Simulation summary

| Crystal | Space group | Case | Functional | Remark | Result |
|---|---|---|---|---|---|
| YCoZnAl2 | #107 | - | SCAN | - | density of states within about 0.2 eV of the Fermi level 0.737 states/eV per atom |
| Sn2GePb5 | Pm | +1.5% biaxial strain in the (001) plane | HSE06 | - | calculated band gap 0.00 eV |
| beta-cristobalite silicon dioxide | #122 | +2.4% shear strain between [110] and [001] | r²SCAN | - | energy relative to the unstrained cell 0.866 meV/atom; shear stress 0.572 GPa |
| TiIr | #65 | +0.75% biaxial strain in the (001) plane | HSE06 | - | lowest optical phonon at the zone centre (negative if imaginary) 106.1 cm⁻¹ |
| Mn2CoSn | F-43m | +2% biaxial strain in the (111) plane | GGA-PBEsol | doubtful; without LO-TO splitting | highest zone-center phonon frequency 247 cm⁻¹ |
| Na2CrOCl5 | #8 | - | r²SCAN | without LO-TO splitting | highest zone-center phonon frequency 992 cm⁻¹ |
| B2 cobalt aluminide | - | - | GGA-PBEsol | - | volume 11.2 Å³ per atom |
| Cd4S2SeTe | I-42m | - | M06-SX | - | calculated band gap 1.59 eV |